When Bi2Te3 (R-3m) is measured, the electron affinity is 5.2 eV. At the PBE+D3(BJ) level, a two-dimensional (2D) nanosheet of Bi2Te3 (dibismuth tritelluride) in R-3m, No. 166 (3-layer slab) shows an electron affinity χ of 4.43 eV.
At the r²SCAN+D3(BJ) level, a two-dimensional (2D) nanosheet of In2TeSe in P3m1, No. 156 (thickness 1 layer) shows a cleavage energy Ecl of 0.25 J m⁻².
According to PBEsol, P substituting for C in Sn3SiC4 in P-43m (1 in 16) has a cell parameter a of 4.912 angstrom, an average distance from the dopant site to its 4 nearest neighbors of 2.413 angstrom and a ΔV_atom/V_atom of 3.369 %.
As measured, Y2O3 (cubic, Ia-3) has a mean surface energy of 1.66 J/m² (surface enthalpy). According to LDA, the (0001) facet of hexagonal yttrium sesquioxide in P-3m1, No. 164 (11.6 Å slab) (remark: doubtful: it includes the strain energy of another functional's geometry) has a surface energy of 1.12 J m⁻².
According to PET-OMat-S (machine-learned potential), CoAg in R-3m, No. 166 has a ΔHf of 0.43 eV atom⁻¹.
In the lab, bulk CaO (rocksalt, Fm-3m) shows a band gap of 6.9 eV. According to PBE+D3(BJ), the (001) facet of rock salt burnt lime (7.2 Å slab) (remark: doubtful) has a calculated band gap of 3.64 eV.
At the PBEsol level, the (100) facet of In2TeS in Pmn21, No. 31 (4.3 Å slab) (remark: doubtful: it includes the strain energy of another functional's geometry) shows a surface energy of 0.27 J m⁻².
At the PBE+D3(BJ) level, CsKCl2 in P4/mmm, No. 123 (remark: doubtful: the cell and its end members may not have kept one structure) shows an E_mix (ref. CsCl and KCl, both Pm-3m) of 40.29 meV per atom.
At the MACE-MPA-0 (machine-learned potential) level, ZrTiO4 (zirconium titanate) in C2/m, No. 12 shows a mean atomic volume of 13.9 A^3/atom.
At the r2SCAN level, the (100) surface of In3NAs2 in I-4m2 (6.1 Å film) shows a work function of 4.71 eV.
According to PBE, the (100) facet of CoAuAs2S2 in P21, No. 4 (11.8 Å slab) has a work function of 4.87 eV.
At the PBEsol level, a neutral P vacancy in AlPO4 in I-4 (under -1.5% of biaxial strain in the (001) plane, 48-atom cell, from the pure elements) shows an E_f of 17.00 eV.
At the AM05 level, GaAl4P4As in R3m, No. 160 shows a calculated minimum vertical band gap of 1.873 eV.
At the PBE level, PtCu3 in Pm-3m, No. 221 shows a mean atomic volume of 13.0 A^3/atom.
At the r²SCAN+rVV10 level, the (11-20) surface of Ga2S3 in R-3 (6.2 Å film) (remark: doubtful: the cells may differ in a second way, such as a distortion that only some of them made, so their differences needn't come from the stated change) shows a surface energy of 0.18 J m⁻².
According to rVV10, a neutral Sb vacancy (site 2 of 2) in GeGa2Sb2Te7 in P3m1, No. 156 (36 atoms per supercell) (remark: doubtful: the average over energy may be far from the value at the Fermi level itself, and can even change the other way) has a D(E) averaged from about 0.4 eV below to about 0.4 eV above EF of 0.406 states/eV per atom.